Simulation summary

Within r²SCAN, chalcopyrite BeCN$_{2}$ [I$\bar{4}$2d] is found to have a ρ of 3.34 g/cm3, an energy relative to competing phases of 130 meV atom⁻¹ and a cohesive energy E$_{c}$ of 5.71 eV atom⁻¹.
RbLa$_{3}$Hf$_{4}$Sb$_{2}$Te$_{2}$O$_{24}$ [P$\bar{3}$] was studied in r²SCAN, where its modulus of rigidity (G) equals 40 GPa and its modulus of elasticity in tension equals 105 GPa.
Within r²SCAN+rVV10, K$_{5}$As$_{4}$ [I4$_{1}$/a] (remark: the magnetic order is undecided) is found to have a magnetic moment per atom of 0.11 Bohr magnetons per atom.
Within r²SCAN+rVV10, LiGaO$_{2}$ (100) [Pmc2$_{1}$] is found to have an ionization potential (semilocal DFT) of 7.75 eV and a depth of the conduction band minimum below the vacuum level in semilocal DFT of 3.97 eV.